1. rhombohedral ScZnAlO4 (scandium zinc aluminum oxide) (space group R3m), (11-20) surface, 6.4 Å slab: r²SCAN surface energy 1.30 J/m²
2. trigonal GaAlN2 (gallium aluminum nitride) (space group P3m1), (11-20) surface, 9.4 Å slab: PET-OMAD-S (machine-learned potential) surface energy 2.08 J/m²
3. orthorhombic ZrTa2C3 (zirconium tantalum carbide) (space group Immm), (010) surface, 4.6 Å slab: r²SCAN (remark: doubtful: it includes the strain energy of another functional's geometry) surface energy 1.80 J/m²
4. fcc Co, (001) surface, 19.3 Å slab: LDA (remark: doubtful: it includes the strain energy of another functional's geometry) surface energy 3.20 J/m² [experiment: Co (Fm-3m): mean surface energy = 2.282 J/m² (high temperature, near melting point)]